Simulation summary

Formula; Case; Functional; Remark; r‡(Si–I) for the reacting atoms [Å]; r‡(Hf–O) for the reacting atoms [Å]; r‡(Si–O) for the reacting atoms [Å]; r‡(Hf–I) for the reacting atoms [Å]
a-SiO2 (4.1 OH/nm²); "reaction O-[C5H13O2Si]* + HfI4 → O-HfI3* + [C5H13O2Si]I at a full inhibitor layer of trimethoxy(propyl)silane (bound by Si(nPr)(OMe)3 + H* → SiC5H13O2* + CH4O; 2.8 per nm²), 1.45 nm² supercell"; r²SCAN+rVV10; "an unconfirmed saddle; one patch of a glass that a learned potential made; the slab has a lower form"; 3.66; 2.25; 2.47; 2.81
a-HfO2 (6.7 OH/nm²); "reaction O-[C3H9Si]* + HfI4 → O-HfI3* + [C3H9Si]I at a full inhibitor layer of (dimethylamino)trimethylsilane (bound by SiMe3(NMe2) + H* → SiC3H9* + C2H7N; 2.5 per nm²), less one molecule per cell,, 1.19 nm² supercell"; r²SCAN+rVV10; one patch of a glass that a learned potential made; 2.86; 1.96; 2.43; 2.92